Computed values

| Crystal | Symmetry | System | Method | Result |
|---|---|---|---|---|
| MoHfSi2C4 | P3m1, trigonal | - | PBEsol+DMFT | largest lasting moment of a d shell in the paramagnet 0.231 μB; largest instantaneous moment of a d shell 1.739 μB; mass enhancement of the quasiparticles 1.184 |
| osbornite (titanium nitride) | - | - | PBEsol+DMFT | largest lasting moment of a d shell in the paramagnet 0.091 μB; largest instantaneous moment of a d shell 1.426 μB; mass enhancement of the quasiparticles 1.187 |
| layered LiMoO2 | R-3m | at 4 GPa | PBEsol+DMFT | largest lasting moment of a d shell in the paramagnet 0.123 μB; largest instantaneous moment of a d shell 1.619 μB; mass enhancement of the quasiparticles 1.152 |
| RbPdO6Br | P312 | - | PBEsol+DMFT | largest lasting moment of a d shell in the paramagnet 0.000 μB; largest instantaneous moment of a d shell 1.123 μB |